| Formula | Space group | Case | Functional | r²SCAN intraband plasma frequency with spin-orbit coupling correction, if any [eV] |
|---|---|---|---|---|
| orthorhombic ScSn2 | No. 63 | - | the bands' velocities (r²SCAN, with PBEsol's spin-orbit correction) | 4.93 |
| orthorhombic CaPtGa | No. 62 | - | the bands' velocities (r²SCAN, with PBEsol's spin-orbit correction) | 3.64 |
| orthorhombic Zr3PbN | No. 63 | - | the bands' velocities (r²SCAN, with PBEsol's spin-orbit correction) | 3.20 |
| tetragonal Hf2Cd | No. 139 | - | the bands' velocities (r²SCAN, with PBEsol's spin-orbit correction) | 3.59 |
| orthorhombic HfWSi | No. 62 | - | the bands' velocities (r²SCAN, with PBEsol's spin-orbit correction) | 2.74 |
| cubic PaSc3Pd12 | No. 229 | spin-orbit: if heavy | the bands' velocities (r²SCAN, with PBEsol's spin-orbit correction) | 1.97 |
| rhombohedral ScZrNi2Sn2 | No. 160 | - | the bands' velocities (r²SCAN, with PBEsol's spin-orbit correction) | 2.54 |
| tetragonal Ta5Mo3 | No. 123 | - | the bands' velocities (r²SCAN, with PBEsol's spin-orbit correction) | 6.46 |
| orthorhombic ScHfGe4 | No. 38 | - | the bands' velocities (r²SCAN, with PBEsol's spin-orbit correction) | 4.40 |
| hexagonal InHf3N2 | No. 194 | - | the bands' velocities (r²SCAN, with PBEsol's spin-orbit correction) | 2.89 |
| tetragonal Ni5Cu2Sb | No. 139 | - | the bands' velocities (r²SCAN, with PBEsol's spin-orbit correction) | 3.92 |
| monoclinic ordered Hf0.5Zr2.5N2 | No. 12 | - | the bands' velocities (r²SCAN, with PBEsol's spin-orbit correction) | 3.38 |
| hexagonal HfReSi | No. 189 | - | the bands' velocities (r²SCAN, with PBEsol's spin-orbit correction) | 2.25 |
| trigonal Ta2N | No. 164 | spin-orbit: if heavy | the bands' velocities (r²SCAN, with PBEsol's spin-orbit correction) | 6.14 |
| cubic Ti3WC4 | No. 221 | - | the bands' velocities (r²SCAN, with PBEsol's spin-orbit correction) | 5.72 |
| tetragonal HfSiS | No. 129 | - | the bands' velocities (r²SCAN, with PBEsol's spin-orbit correction) | 2.47 |
| ZrPdSb | Pnma | - | the bands' velocities (r²SCAN, with PBEsol's spin-orbit correction) | 2.44 |
| trigonal Ba2Ga3Sn | No. 156 | spin-orbit: if heavy | the bands' velocities (r²SCAN, with PBEsol's spin-orbit correction) | 2.16 |
| La4SnSe3 | I4/mmm | - | the bands' velocities (r²SCAN, with PBEsol's spin-orbit correction) | 3.57 |
| tetragonal YZrPt6 | No. 123 | - | the bands' velocities (r²SCAN, with PBEsol's spin-orbit correction) | 3.51 |
| orthorhombic Hf2ZnC | No. 63 | - | the bands' velocities (r²SCAN, with PBEsol's spin-orbit correction) | 3.68 |
| monoclinic Sc5TeSe5 | No. 12 | - | the bands' velocities (r²SCAN, with PBEsol's spin-orbit correction) | 3.48 |
| Li5Tl2 | R-3m | - | the bands' velocities (r²SCAN, with PBEsol's spin-orbit correction) | 5.21 |
| NaAuBi | F-43m | - | the bands' velocities (r²SCAN, with PBEsol's spin-orbit correction) | 4.18 |
| Rh7Sn | Fm-3m | - | the bands' velocities (r²SCAN, with PBEsol's spin-orbit correction) | 6.42 |
| Sc2Mg2Hf | I4/mmm | - | the bands' velocities (r²SCAN, with PBEsol's spin-orbit correction) | 3.04 |
| monoclinic Sc3In2Te6 | No. 12 | - | the bands' velocities (r²SCAN, with PBEsol's spin-orbit correction) | 2.14 |
| orthorhombic TiTa2C3 | No. 71 | - | the bands' velocities (r²SCAN, with PBEsol's spin-orbit correction) | 6.71 |
| cubic Sc2NiPt | No. 225 | spin-orbit: if heavy | the bands' velocities (r²SCAN, with PBEsol's spin-orbit correction) | 5.60 |
| hexagonal TlZr3N2 | No. 194 | - | the bands' velocities (r²SCAN, with PBEsol's spin-orbit correction) | 2.83 |
| TaTeS | P21/m | - | the bands' velocities (r²SCAN, with PBEsol's spin-orbit correction) | 2.38 |
| orthorhombic Ta2BC | No. 63 | - | the bands' velocities (r²SCAN, with PBEsol's spin-orbit correction) | 4.87 |